Calculated properties

According to r2SCAN+rVV10, Ba2SiTe4 (space group P21/m) has a calculated energy band gap of 1.4 eV.
According to PBE0, BaSiO3 (space group P21) has a calculated energy band gap of 6.8 eV.